Computed values

[rev-vdW-DF2] breakdown of CHCHCCHCO already adsorbed on iridium (100) into CHCHCCH* and CO*: C···C distance in the TS, breaking bond = 1.85 Å, imaginary frequency of the transition state (magnitude, rigid slab) = 391 cm-1, net Bader charge on the adsorbate in the activated complex = -0.76 e, E_ZPE(TS) − E_ZPE(IS) = -0.05 eV
[rev-vdW-DF2] the reaction CCHCHCC* → CHCHCC* + C* on Al/Ru-terminated RuAl(110): C···C distance in the TS, breaking bond = 2.06 Å, imaginary frequency of the transition state (magnitude, rigid slab) = 304 cm-1, net Bader charge on the adsorbate in the activated complex = -1.83 e, E_ZPE(TS) − E_ZPE(IS) = -0.07 eV